First-principles data

Compound; Symmetry; Functional; Result
trigonal Al₂CaC₂; P3̄m1, trigonal; DFT (LDA); electron effective mass m* 0.38 mₑ
tetragonal Al₂GaAs₂Sb; I4̄m2, tetragonal; DFT (PBEsol); min. optical phonon freq. at Γ (imag. as negative) 64.07 1/cm